At the DFT (r2SCAN) level, Na2BiPuS4 (P2/m) shows a total magnetic moment per atom of 0.00 Bohr magnetons per atom.

According to r2SCAN+rVV10, the 119Sn Mössbauer spectrum of Ba2MgSnSe5 (Cmc21) has a Sn isomer shift δ (vs. CaSnO3 or SnO2) of 1.62 mm/s, a nuclear quadrupole splitting of Sn of -0.51 mm/s, an electric field gradient Vzz at Sn of 5.50 ×10²¹ V/m² and an EFG asymmetry parameter η at the Sn site of 0.88.

At the r2SCAN+U level, monoclinic Na3Ga3VO8 (#12) shows a volume of 10.9 Å3/atom.

At the DFT (r2SCAN) level, rhombohedral Y4AgZnAl2 (#166) shows an Y 4d orbital occupancy per atom of 2.2, an occupied Y 4d band centre relative to EF of -1.90 eV, an Ag 4d orbital occupancy per atom of 9.7, an occupied Ag 4d band centre relative to EF of -5.11 eV, a Zn 3d orbital occupancy per atom of 9.9 and an occupied Zn 3d band centre relative to EF of -7.31 eV.

According to r2SCAN+U, Bi5Cu2O12 (C2/m) has a volume of 13.4 Å3/atom.

According to r2SCAN+rVV10 shifted to the HSE06 gap, monoclinic Ge3S2Cl2 (#12) has a refractive index nb at 589 nm of 3.07, a n(589 nm) at 46° from the a axis of 3.16 and a refractive index (589 nm, 33° from c) of 3.66.

At the DFT (r2SCAN) level, Zr5In2Ge2 (Cmce) shows a CIELAB lightness L* of 75, a colour parameter a* of 0.00, a CIE b* of 2 and a CIE 1976 a,b chroma of 2.

According to DFT (r2SCAN), orthorhombic Pd6PtZn5 (#71) has a DOS at EF with SOC of 0.29 per eV per atom.

At the DFT (r2SCAN) level, tetragonal Cu5InSi (#123) shows a bulk elastic modulus of 128 GPa.

At the DFT (r2SCAN) level, CeCuSb2 (P4/nmm) shows a DOS at EF with SOC of 0.49 per eV per atom.

At the r2SCAN+rVV10 level, monoclinic AuSbTe (#14) shows a 44 component of the elastic stiffness tensor in Voigt notation of 9.6 GPa, a 55 component of the elastic stiffness tensor in Voigt notation of 25.0 GPa, a 66 component of the elastic stiffness tensor in Voigt notation of 8.3 GPa, a 15 component of the elastic stiffness tensor in Voigt notation of 8.3 GPa, a 25 component of the elastic stiffness tensor in Voigt notation of -3.4 GPa and a 35 component of the elastic stiffness tensor in Voigt notation of 7.0 GPa.

According to DFT (r2SCAN), cubic MgNiPdSn (#216) has a Ni 3d orbital occupancy per atom of 9.1, an occupied Ni 3d band centre relative to EF of -1.59 eV, a Pd 4d orbital occupancy per atom of 9.5, an occupied Pd 4d band centre relative to EF of -3.70 eV, a Sn 5s orbital occupancy per atom of 1.5 and an occupied Sn 5s band centre relative to EF of -8.47 eV.

At the r2SCAN+rVV10 level, monoclinic Ba2PaAs3 (#12) shows an occupied As 4s band center relative to the valence band maximum of -9.09 eV, an As 4p orbital occupancy per atom of 4.2 and an occupied As 4p band center relative to the valence band maximum of -1.15 eV.

At the DFT (r2SCAN) level, monoclinic Ag2ZnPdF6 (#14) shows a shear modulus of 16.8 GPa, a Young's modulus of 46.7 GPa, a Poisson ratio of 0.39, a ρ of 6.21 g/cm^3, a bulk modulus under hydrostatic loading of 62.6 GPa and a universal anisotropy factor AU of 2.3.

According to DFT (r2SCAN), tetragonal ordered FeGa0.5Al0.5 (#139) has a volume of 12.9 Å3/atom.

According to DFT (r2SCAN), cubic PdInGe (#216) has a CIELAB lightness L* of 82, a colour parameter a* of -2, a CIE b* of -9 and a CIE 1976 a,b chroma of 10.

According to DFT (r2SCAN), tetragonal Li2Pd5Sn (#139) has a volume of 15.0 Å3/atom.

According to DFT (r2SCAN), tetragonal HfGeTe (#129) has a shear modulus of 33.1 GPa, a Young's modulus of 77.9 GPa, a Poisson ratio of 0.18, a ρ of 8.83 g/cm^3, a bulk modulus under hydrostatic loading of 23.6 GPa and a universal anisotropy factor AU of 5.0. Experiment gives HfGeTe (P4/nmm) a density of 9.88 g/cm³ (tetragonal, X-ray density).

At the DFT (r2SCAN) level, trigonal Ca3EuN2I2 (#156) shows a computed bandgap of 0.30 eV.

At the DFT (r2SCAN) level, monoclinic Sr2InTaO6 (#12) shows a K/μ of 2.25, a longitudinal sound velocity vL of 6.07 km/s, a shear sound velocity of 3.21 km/s, a Debye-averaged speed of sound of 3.58 km/s, a Debye characteristic temperature of 449 K and a κ_min of 1.2 W/m·K.

At the r2SCAN+rVV10 level, trigonal CsK3Na2As2 (#156) shows an effective mass of electrons of 0.17 m_e.

According to r2SCAN shifted to the HSE06 gap, Li2Ba2TeO6 (R-3m) has a threshold energy for direct absorption of 1 per micrometer of 5.39 eV, a computed absorption onset relative to the band gap of 0.73 eV, a threshold energy for direct absorption of 10 per micrometer of 6.23 eV, an absorption coefficient at 589 nm from direct transitions of 0.00 per μm and an ideal solar cell efficiency for a 0.5 μm thick absorber with direct absorption only of 0.0 %.

According to DFT (r2SCAN), K3V5S10 (P1) has a total magnetic moment per atom of 0.44 Bohr magnetons per atom.

According to DFT (r2SCAN), cubic YAg4Au (#216) has an electric field gradient Vzz at Y of 0.00 ×10²¹ V/m², an electric field gradient Vzz at Ag of -7.40 ×10²¹ V/m², an EFG asymmetry parameter η at the Ag site of 0.00 and an electric field gradient Vzz at Au of 0.00 ×10²¹ V/m².

At the r2SCAN + spin-orbit coupling level, orthorhombic ordered Hf1.5Zr0.5Co (#42) shows a MAE density of 0.23 MJ/m³ and an E_MCA of 0.078 meV per magnetic atom.

According to r2SCAN+U, CoFe2(PO4)3 (R-3c) has a formation energy from the elements of -2.06 eV atom⁻¹.

At the r2SCAN+rVV10 level, monoclinic Sr3OTe2 (#15) shows a volume of 31.5 Å3/atom.

According to DFT (r2SCAN), monoclinic Zr2TiNiPd3As4 (#6) has a nearest-neighbour Ni–As distance of 2.40 Å, a nearest-neighbour Pd–As distance of 2.49 Å, a nearest-neighbour Ti–As distance of 2.50 Å and a nearest-neighbour Zr–As distance of 2.73 Å.

At the r2SCAN+rVV10 level, Ba4AgGaS6 (P21/c) shows an electron density-of-states effective mass of 0.59 m_e, a conduction band effective density of states Nc at room temperature of 1.1e+19 cm⁻³, a ΔE to next CB of 0.02 eV, a hole mass of 9.4 m_e, a density-of-states mass md* for holes of 8.8 m_e and a valence band effective density of states Nv at room temperature of 6.5e+20 cm⁻³.

According to r2SCAN + spin-orbit coupling, trigonal TlGaSiF6 (#156) has a spin splitting of the valence band of 5 meV and a spin-splitting energy ΔE (CB) of 480 meV.

According to r2SCAN+rVV10, monoclinic KMgCrTe3 (#11) has a computed bandgap of 0.42 eV.

According to r2SCAN+rVV10, AuSnSe4 (C2/m) has a computed SOC-corrected band gap of 0.00 eV.